DFT results

## Au2SiS3 (space group Cc, no. 9)
PET-OMat-S (machine-learned potential) results
atomic volume: 27.5 Å^3/atom